DFT results

ZrTiIr intermetallic (#74) by GAM → calculated bandgap energy 0.00 eV
Ti6AlSn intermetallic (#164), superlattice with 2/2 periodicity by hybrid DFT (HSE06) → volume per atom 17.1 Å³ per atom
NbMoN (P4/nmm) by vdW-DF-cx → electronic density of states near the Fermi level (within about 0.4 eV) 0.320 states/eV per atom
Mg2SiGeO6 (C2/m), 1 + 1 superlattice by DFT (r2SCAN) → average electron effective mass 0.38 m_0
WIr4 (I4/m) by DFT-PBEsol → volume per atom 14.4 Å³ per atom
SrCu3Si (strontium copper silicide) (#129) by DFT-PBEsol → ΔHf -0.20 eV atom⁻¹
Cu3Ru3Ir2 intermetallic (#164), superlattice with 2/2 periodicity by DFT (r2SCAN) → volume per atom 13.2 Å³ per atom
BaSrMg2Si2 (barium strontium magnesium silicide) (#99) by PET-OMAD-S (machine-learned potential) → ΔHf -0.41 eV atom⁻¹
bct tin (#139) by DFT-PBEsol → C33 73.56 GPa, C44 14.98 GPa, νH 0.394; vs observed: Sn (β (white), I41/amd): Poisson's ratio = 0.332
CdGeP2 (R3m) by DFT-PBEsol → electronic density of states near the Fermi level (within about 0.4 eV) 0.268 states/eV per atom
Mg4Co2Zn3Cd3 (R-3m), 1 + 1 superlattice by DFT-PBEsol → magnetic moment 0.09 μB per atom
nickel(II) telluride, ultrathin sheet, bilayer, 180° twist, Te on top of Ni by DFT (LDA) → electronic density of states near the Fermi level (within about 0.2 eV) 0.847 states/eV per atom